Computed values

CrHf3N5 (Cmcm) by DFT (r2SCAN) => volume 11.2 Å^3/atom
Mo$_3$Co$_2$BeC (Fd$\bar{3}$m) by DFT (r2SCAN) => volume 11.7 Å^3/atom